Calculated properties

DFT (r2SCAN) gives Na2BH4 [P3m1] a net magnetic moment of 0.00 μB per atom.

DFT (r2SCAN) gives hexagonal K3Cu3S4 [P-6m2] a net magnetic moment of 0.00 μB per atom.